DFT results

ZrSnO4 [P21/c]; r²SCAN; polycrystalline shear modulus in the Voigt-Reuss-Hill approximation: 95.97 GPa; polycrystalline Young's modulus (Hill): 249.9 GPa; Poisson's ratio (Voigt–Reuss–Hill average): 0.302; longitudinal wave speed cL in a polycrystal: 7.482 km/s; shear sound speed (polycrystalline): 3.985 km/s